Simulation summary

[RPBE//r²SCAN+rVV10] Ge(111) terminated with one H per outermost Ge atom, etch step I(g) → I (on its neighbour Ge), with the surface's Ge-Ge parted (the first reaction of I• near the Ge-Ge back bond of (*Ge)GeI3; once the site has reacted with 2 HI), lateral cell area of 1.25 nm² (remark: not checked against measurements; without the halogen atom's spin-orbit coupling): reactant adsorption energy before reaction (negative means binding) = -0.23 eV
[DFT-HSE06] α-aluminum(III) oxide, Rh substituting for Al (Rh_Al), charge +1, spin 1/2, about C1 symmetry, nucleus: Al with 6 O at 1.82 to 2.05 Å, 2.7 Å from the atom with the most spin: ²⁷Al nuclear quadrupole coupling constant (NQCC) = 6.48 MHz, EFG asymmetry parameter η = 0.01, spin density integrated over the atom's Voronoi cell = 0.001 electrons, s-projected spin magnetization within the atom's PAW sphere = 0.001 electrons, d-orbital spin population in the atom's PAW sphere = -0.001 electrons